Computed values

diamond cubic Si (space group Fd-3m), Au on Si's site next to interstitial F, charge -1, spin 1/2, about Cs symmetry, nucleus: Si with 3 Si at 2.31 to 2.33 Å and 1 Au at 2.34 Å, 4.03 Å from the atom with the most spin, mean of 2 alike by r2SCAN on HSE06 geometries (remark: sensitive to the k-mesh) -> net spin on the atom (in its Voronoi cell) 0.059 electrons